Calculated properties

According to DFT-LDA, CrNaK3Cl6 in R-3m has an average volume per atom of 26.3 Å³/atom.
At the GGA-PBE level, HfZrNbN3 in P3m1 (+4.5% uniaxial strain along [0001]) shows an average volume per atom of 11.8 Å³/atom.